Simulation summary

We ran LDA on IrCo$_2$PtSi$_4$ (space group Pmmm, No. 47) (keeping the IrCo$_2$NiSi$_4$ lattice) and found that its density of states within about 0.2 eV of the Fermi energy is 0.693 states/eV per atom and its maximum local spin moment is 0.000 Bohr magnetons. We ran r²SCAN on AuInTeSe (space group P4mm) and found that its density of states within about 0.2 eV of the Fermi energy is 0.391 states/eV per atom. We ran r2SCAN+D3(BJ) on V$_3$O$_4$Se$_2$ (space group P3m1, No. 156) and found that its density of states within about 0.2 eV of the Fermi energy is 0.449 states/eV per atom, its spin polarization around the Fermi energy is -26.40 % and its maximum local spin moment is 0.887 Bohr magnetons. When Ti4InSiC2 (space group P-6m2) is calculated with MS1, the density of states within about 0.2 eV of the Fermi energy is 0.386 states/eV per atom. We ran vdW-DF-cx on Ni$_5$AlSe$_2$ (space group I4/mmm, No. 139) (biaxial ε$_∥$ = +1.5%, (001) plane) and found that its density of states within about 0.2 eV of the Fermi energy is 0.600 states/eV per atom. When Sc3Ga (space group I4/mmm) is calculated with TPSS, the density of states within about 0.2 eV of the Fermi energy is 1.076 states/eV per atom and the mean Fermi speed is 1.685 10⁵ m/s. When HfZr$_5$GaSb$_2$ (space group Amm2, No. 38) (biaxial ε$_∥$ = -3%, (001) plane) is calculated with HISS+SOC, the density of states within about 0.2 eV of the Fermi energy is 0.261 states/eV per atom. When B2 NiMn (space group Pm$\bar{3}$m, No. 221) (uniaxial ε_[001] = +2%, ε$_⊥$ = 0) is calculated with PBEsol+SOC, the density of states within about 0.2 eV of the Fermi energy is 0.748 states/eV per atom, the maximum local spin moment is 3.451 Bohr magnetons and the magnitude of the largest atomic orbital magnetic moment is 0.049 Bohr magnetons. We ran MGGAC on RePd$_7$Pt (space group Imm2, No. 44) and found that its density of states within about 0.2 eV of the Fermi energy is 0.998 states/eV per atom. We ran r2SCAN+SOC on IrSi (space group P2$_1$/c, No. 14) (biaxial ε$_∥$ = +1.2%, (001) plane) and found that its density of states within about 0.2 eV of the Fermi energy is 0.084 states/eV per atom. We ran r²SCAN on CoNi$_6$Ga (space group P4/mmm, No. 123) and found that its density of states within about 0.2 eV of the Fermi energy is 0.711 states/eV per atom, its spin polarization around the Fermi energy is -64.25 % and its maximum local spin moment is 2.086 Bohr magnetons. We ran LDA on HfPd2 (space group I4/mmm) and found that its density of states within about 0.2 eV of the Fermi energy is 0.606 states/eV per atom and its mean Fermi speed is 4.360 10⁵ m/s. When B11 TiAu (biaxial ε$_∥$ = +1%, (001) plane) is calculated with LDA, the density of states within about 0.2 eV of the Fermi energy is 0.548 states/eV per atom, the mean Fermi speed is 3.828 10⁵ m/s, the elastic strain energy is 2.011 meV atom⁻¹ and the mean in-plane normal stress in the tension-positive convention is 1.997 GPa. We ran mBEEF on Zr$_4$Ga$_2$S (space group C2/m, No. 12) and found that its density of states within about 0.2 eV of the Fermi energy is 0.701 states/eV per atom. We ran LDA on Zn$_2$PbTe$_4$ (space group I$\bar{4}$2m, No. 121) and found that its density of states within about 0.2 eV of the Fermi energy is 0.300 states/eV per atom. When AlPd$_2$Cu (space group P4/mmm, No. 123) is calculated with MVS, the density of states within about 0.2 eV of the Fermi energy is 0.200 states/eV per atom and the mean Fermi speed is 6.937 10⁵ m/s.